First-principles data

monoclinic SnPb2Hg (Cm), under 4.5 GPa pressure; DFT (r2SCAN); volume 26.4 Å3/atom
rhombohedral thallium hexafluoroarsenate (R-3), in the KAsF6 lattice; r2SCAN+rVV10; hole eff. mass (directional harmonic avg.) 3.716 m_e